According to r2SCAN+D3(BJ), Ta substituting for Po in PoSbBr in P3m1 (1 in 9) has a net spin moment of the cell of 1 μB and a largest spin moment on one atom of 0.476 μB.
At the BLYP level, Se substituting for V in YVO4 in I41/amd (1 in 6) shows a net spin moment of the cell of 1 μB and a largest spin moment on one atom of 0.193 μB.
At the DFT (PBEsol) level, the neutral Co_W defect in WRh2Co in Ama2, no. 40 (simulation box of 32 atoms) (remark: doubtful) shows a net spin moment of the cell of 9.322 μB.
According to r2SCAN meta-GGA, the Zn_Al defect in NaAlF4 in P21/m, no. 11 (substituted fraction x = 1/4) has a net spin moment of the cell of 1 μB and a largest spin moment on one atom of 0.239 μB.
According to r2SCAN+rVV10, Sb substituting for Se in Zn4S2SeTe in I-4 (1 in 5) has a net spin moment of the cell of 1 μB and a largest spin moment on one atom of 0.240 μB.
At the HSE06 hybrid DFT level, the neutral V_Hg defect (site 1 of 2) in Cd2HgSeTe2 in P3m1, no. 156 (simulation box of 36 atoms) (remark: doubtful) shows a net spin moment of the cell of 0.000 μB.
According to rVV10, the neutral Mo_Se defect (site 4 of 4) in WMoSe4 in R3m, no. 160 (simulation box of 24 atoms) has a net spin moment of the cell of 2 μB and a largest spin moment on one atom of 1.536 μB.
According to HSE06 hybrid DFT, the neutral P_S defect (site 3 of 3) in a sheet of AgP2VS6 (simulation box of 20 atoms) (remark: not the ground state) has a net spin moment of the cell of 2.999 μB and a largest spin moment on one atom of 1.620 μB.
According to DFT (PBEsol), the Pb_Li defect (8-fold site) in Li9NS3 in Pm-3m, no. 221 (substituted fraction x = 1/36) (remark: doubtful: the moment doesn't fit the electron count, so bands are partly filled on this k-mesh) has a net spin moment of the cell of 0.852 μB and a largest spin moment on one atom of 0.054 μB.
According to DFT (PBEsol), a neutral I-on-Te antisite in vacancy-ordered double perovskite Rb2TeI6 in P4/mnc (36-atom cell) has a net spin moment of the cell of 1 μB and a largest spin moment on one atom of 0.272 μB.
At the r2SCAN meta-GGA level, Si substituting for In in Sr3InCrO6 in R-3c (1 in 4) (remark: not the ground state; doubtful: the moment doesn't fit the electron count, so bands are partly filled on this k-mesh) shows a net spin moment of the cell of 11.96 μB and a largest spin moment on one atom of 2.520 μB.
At the r2SCAN+rVV10 level, the Zn_Ag defect (site 2 of 2) in Ag3NbSe2Te2 in Cmm2, no. 35 (substituted fraction x = 1/12) shows a net spin moment of the cell of 1 μB and a largest spin moment on one atom of 0.363 μB.
At the r2SCAN meta-GGA level, the neutral V_O defect in Ir2HgO6 in P-31m, no. 162 (simulation box of 27 atoms) (remark: doubtful: two programs disagree under PBEsol) shows a net spin moment of the cell of 4.129 μB.
At the HSE06 hybrid DFT level, the Rb_Sr defect (6-fold site) in Sr3SiO5 in P4/ncc, no. 130 (substituted fraction x = 1/12) (remark: doubtful) shows a net spin moment of the cell of 1 μB.
According to r2SCAN meta-GGA, the neutral V_F defect (site 1 of 2) in post-perovskite NaNiF3 (simulation box of 30 atoms) (remark: not the ground state) has a net spin moment of the cell of 11 μB and a largest spin moment on one atom of 1.755 μB.
According to r2SCAN meta-GGA, the neutral Co_Sr defect in Sr2CoReO6 in P21/c, no. 14 (simulation box of 40 atoms) (remark: not the ground state; doubtful) has a net spin moment of the cell of 11 μB and a largest spin moment on one atom of 2.588 μB.
At the SCAN+rVV10 level, the Na_Ca defect in Ca2Al2O5 in Ima2, no. 46 (substituted fraction x = 1/8) (remark: doubtful: the moment doesn't fit the electron count, so bands are partly filled on this k-mesh) shows a net spin moment of the cell of 0.786 μB and a largest spin moment on one atom of 0.106 μB.
At the MVS level, the Au_Si defect in akimotoite (MgSiO3) in R-3, no. 148 (25% Au substitution) shows a net spin moment of the cell of 0.999 μB and a largest spin moment on one atom of 0.453 μB.
According to r2SCAN meta-GGA, Nb substituting for Mo in CeMo6S8 in R-3 (1 in 12) has a net spin moment of the cell of 1 μB and a largest spin moment on one atom of 0.464 μB.
According to r2SCAN meta-GGA, the neutral V_Al defect in Y2Sc3AlN6 in C2, no. 5 (simulation box of 48 atoms) (remark: doubtful: the moment doesn't fit the electron count, so bands are partly filled on this k-mesh) has a net spin moment of the cell of 1.262 μB and a largest spin moment on one atom of 0.337 μB.
At the SCAN+rVV10 level, Br substituting for S (8-fold site) in Rb6HgS4 in P63mc (1 in 16) (remark: doubtful: the moment doesn't fit the electron count, so bands are partly filled on this k-mesh) shows a net spin moment of the cell of 0.549 μB and a largest spin moment on one atom of 0.023 μB.
According to TPSS, Pb substituting for In (site 3 of 4) in In3N2P in R3 (1 in 12) has a net spin moment of the cell of 0.953 μB and a largest spin moment on one atom of 0.138 μB.
According to MS1, the Zr_Al defect in chalcopyrite CuAlS2 (substituted fraction x = 1/10) has a net spin moment of the cell of 0.999 μB and a largest spin moment on one atom of 0.655 μB.
According to rVV10, the S_I defect in NbSe2IBr in P-1, no. 2 (substituted fraction x = 1/6) has a net spin moment of the cell of 1 μB and a largest spin moment on one atom of 0.388 μB.
According to TASK, a neutral Al vacancy (site 1 of 2) in MgAl2Se4 in I-4 (35-atom cell) has a net spin moment of the cell of 0.995 μB and a largest spin moment on one atom of 0.284 μB.
According to r2SCAN meta-GGA, the neutral Cu_i defect in NaSr3RuO6 in R-3c, no. 167 (simulation box of 44 atoms) (remark: not the ground state) has a net spin moment of the cell of 11 μB and a largest spin moment on one atom of 1.665 μB.
According to r2SCAN+D3(BJ)-ATM, the La_Ba defect in BaSF in C2/m, no. 12 (substituted fraction x = 1/8) has a net spin moment of the cell of 1 μB and a largest spin moment on one atom of 0.421 μB.
According to DFT (PBEsol), the Ge_O defect (site 3 of 3) in CaV2O6 in C2/m, no. 12 (substituted fraction x = 1/18) has a net spin moment of the cell of 3.999 μB.
According to r2SCAN+rVV10, a neutral Cu interstitial in La2BiFeO6 in R3 (30-atom cell) has a net spin moment of the cell of 14 μB and a largest spin moment on one atom of 4.035 μB.
At the DFT (PBEsol) level, the neutral V_Sr defect (site 2 of 2) in Sr5Cu2O8 in I4/mmm, no. 139 (simulation box of 45 atoms) (remark: doubtful: the moment doesn't fit the electron count, so bands are partly filled on this k-mesh) shows a net spin moment of the cell of 1.704 μB and a largest spin moment on one atom of 0.149 μB.
According to r2SCAN meta-GGA, the neutral V_Al defect (site 2 of 4) in Ga4Al4N7P in Cm, no. 8 (simulation box of 32 atoms) (remark: doubtful: a label or description may not fit the structure that was computed) has a net spin moment of the cell of 0.375 μB and a largest spin moment on one atom of 0.274 μB.
At the DFT (PBEsol) level, the Ag_Cd defect (next to 1 S and 3 Se) in Cd5HgS2Se4 in P3, no. 143 (substituted fraction x = 1/15) (remark: doubtful) shows a net spin moment of the cell of 0.499 μB and a largest spin moment on one atom of 0.068 μB.